Calculated properties

Compound, Space group, Case, Functional, Result, measured
half-Heusler NiLuSb, F4̄3m, -, HSE06, theoretical band gap 0.34 eV, -
rhombohedral Rb₆As₂O₁₅Cl₂, R3̄m, -, r2SCAN+rVV10, formation energy -1.26 eV/atom, -
RaTiS3, Pm-3m, -, r2SCAN+rVV10, volume 22.7 Å³/atom, -
USiS, P4/nmm, -, r2SCAN, formation energy -1.16 eV/atom, -
monoclinic TaHfGd₂N₄, P2/m, -, PBE, shear modulus 144.5 GPa; Young's modulus 354 GPa, -
rhombohedral W₄TiC₅, R3̄m, -, r2SCAN, volume 10.4 Å³/atom, -
orthorhombic SnAu₂Th₂, Cmmm, -, r2SCAN, net magnetic moment 0.00 μB/atom, -
Ba3Sc4O9, R-3, -, HSE06, theoretical band gap 5.09 eV, -
monoclinic Li₂GeO₃, C2/m, -, "the study of doping limits (r2SCAN, against HSE06's band edges)", p-type doping limit above the valence-band top 1.45 eV; n-type doping limit below the conduction-band bottom 1.78 eV, -
rhombohedral Tl₃GeTe₃, R3̄, -, r2SCAN+rVV10, density 7.64 g/cm³; energy above competing phases 22 meV/atom; cohesive energy 2.92 eV/atom, "Tl3GeTe3 (triclinic, P-1): density 7.68 g/cm³ (X-ray density)"
orthorhombic Al₂CuLi, Cmcm, without spin polarization, r2SCAN, bulk modulus 72 GPa, -
Li2SrRh2, I4/mmm, -, r2SCAN, formation energy 0.05 eV/atom, -